Task: estimate the r2SCAN meta-GGA result for a neutral Ir vacancy in Fe2IrCo2NiGa2 [P-4m2] (32-atom cell, from the pure elements) (remark: doubtful: it includes the strain energy of another functional's geometry).
Answer: E_f 1.68 eV

Task: estimate the vdW-DF2 result for neutral O in an interstitial position in La₆RhZn₂ [P6̄2m] (27-atom cell, μ_i = μ_i(pure element)) (remark: doubtful: it includes the strain energy of another functional's geometry).
Answer: E_f -5.02 eV

Q: What does r²SCAN+rVV10 give for a neutral vacant Se site (site 1 of 3) in Mo₃VSe₃Te₅ [P3m1] (36-atom cell, μ_i = μ_i(pure element)) (remark: doubtful: it includes the strain energy of another functional's geometry)?
A: The E_f is 0.94 eV.

Q: What does r²SCAN+D3(BJ) give for a neutral Ga vacancy in Ga2Te5 [C2/m] (35-atom cell, Te-rich)?
A: The E_f is 1.54 eV.

Task: estimate the r²SCAN+D4 result for a neutral Be vacancy in BeGaAlSe4 [I-4] (56-atom cell, from the pure elements) (remark: doubtful: it includes the strain energy of another functional's geometry).
Answer: E_f 3.36 eV

Q: What does PET-OMat-S (machine-learned potential) give for a neutral N vacancy (site 3 of 3) in Hf2Zr3C2N3 [Cm] (30-atom cell, from the pure elements)?
A: The E_f is 3.18 eV.

Q: What does GGA-PBEsol give for a neutral Sb self-interstitial in FeNiSb₆ [C2/m] (32-atom cell, μ_i = μ_i(pure element))?
A: The E_f is 1.21 eV.

Q: What does HSE06 hybrid DFT give for a neutral Fe antisite on the Sn site in FeZnSnO₄ [Imma] (28-atom cell, μ_i = μ_i(pure element)) (remark: doubtful: it includes the strain energy of another functional's geometry)?
A: The E_f is -0.07 eV.

Task: estimate the r2SCAN meta-GGA result for a neutral vacant F site (site 2 of 6) in a sheet of MnAs₂F₁₂ (45-atom cell, μ_i = μ_i(pure element)) (remark: doubtful: it includes the strain energy of another functional's geometry).
Answer: E_f 4.44 eV

Task: estimate the DFT-LDA result for a neutral Na-on-Sn antisite (6-fold site) in KNaSn2Cl6 [R3] (30-atom cell, from the pure elements) (remark: doubtful: it includes the strain energy of another functional's geometry).
Answer: E_f -0.97 eV

Q: What does GGA-PBEsol give for a neutral vacant Ir site in Ti₂Ir₆B [Fm3̄m] (36-atom cell, μ_i = μ_i(pure element)) (remark: doubtful)?
A: The E_f is 2.21 eV.

Q: What does optB88-vdW give for a neutral Sn antisite on the Rh site (site 1 of 3) in Sr₂Rh₄Ga₃Sn [P4̄m2] (30-atom cell, μ_i = μ_i(pure element)) (remark: doubtful: it includes the strain energy of another functional's geometry)?
A: The E_f is 1.61 eV.

Task: estimate the GGA-PBEsol result for a neutral vacant Pt site (next to 5 S and 1 Te) in a sheet of Pt₃TeS₅ (27-atom cell, μ_i = μ_i(pure element)).
Answer: E_f 2.20 eV

Task: estimate the r2SCAN meta-GGA result for neutral Li in an interstitial position in In₃Al₂N₃As₂ [Cm] (30-atom cell, μ_i = μ_i(pure element)).
Answer: E_f 0.01 eV

Q: What does MACE-MPA-0 (machine-learned potential) give for a neutral H vacancy in LiOH [P4/nmm] (24-atom cell, from the pure elements) (remark: doubtful: it includes the strain energy of another functional's geometry)?
A: The E_f is 3.26 eV.

Task: estimate the MACE-MPA-0 (machine-learned potential) result for a neutral Fe antisite on the Ga site (next to 4 Fe, 9 Ga and 1 Sc) in ScFe₅Ga₇ [Imm2] (26-atom cell, μ_i = μ_i(pure element)).
Answer: E_f 0.73 eV

Q: What does GGA-PBEsol give for a neutral vacant Hf site (site 3 of 3) in ScHf₅N₆ [C2/m] (36-atom cell, μ_i = μ_i(pure element)) (remark: doubtful)?
A: The E_f is 2.47 eV.

Q: What does PET-OMAD-S (machine-learned potential) give for a neutral Ti vacancy (site 3 of 4) in Ti6InBi [Amm2] (32-atom cell, from the pure elements)?
A: The E_f is 1.54 eV.

Task: estimate the WC result for a neutral Ta antisite on the Nb site (site 2 of 4) in Ta₃Nb₅P₈ [Amm2] (32-atom cell, μ_i = μ_i(pure element)) (remark: doubtful: it includes the strain energy of another functional's geometry).
Answer: E_f 0.14 eV

Q: What does PET-OMat-S (machine-learned potential) give for a neutral Ru vacancy in RuI3 [P-31m] (24-atom cell, I-rich) (remark: doubtful: it includes the strain energy of another functional's geometry)?
A: The E_f is -0.13 eV.

Task: estimate the optB88-vdW result for neutral H in an interstitial position in ZrNb₂MoS₈ [Imm2] (24-atom cell, μ_i = μ_i(pure element)) (remark: doubtful: it includes the strain energy of another functional's geometry).
Answer: E_f -0.54 eV

Q: What does PET-OMAD-S (machine-learned potential) give for a neutral vacant Ti site in TiTaC₂ [P4/mmm] (32-atom cell, μ_i = μ_i(pure element))?
A: The E_f is 6.50 eV.

Task: estimate the r2SCAN meta-GGA result for a neutral vacant O site (site 1 of 3) in CaNb₂O₆ [C2/m] (36-atom cell, μ_i = μ_i(pure element)).
Answer: E_f 6.37 eV

Q: What does HSE06 hybrid DFT give for a neutral Au vacancy in Pt3Au [R-3m] (36-atom cell, Pt-rich) (remark: doubtful: it includes the strain energy of another functional's geometry)?
A: The E_f is 0.73 eV.